| Crystal | Space group | System | Method | Remark | Zero-phonon transition energy for hole capture by the q = 0 defect [eV] | Structural relaxation energy after a defect of charge 0 captures a hole [eV] | avg. phonon energy (h⁺ capture at q = 0) [meV] | Huang–Rhys factor S (lower bound, hole capture, q = 0) | Classical activation barrier to radiationless hole capture at a centre of charge 0 [eV] | PL peak position for radiative hole capture by the 0 charge state [eV] |
|---|---|---|---|---|---|---|---|---|---|---|
| magnesium germanium nitride | Cm | N monovacancy (VN), at (0.44, 0, 0.8), Wyckoff 2a | r2SCAN with HSE06 band edges | further charges may be stable | 2.54 | 0.59 | 60 | 9.9 | 1.60 | 1.95 |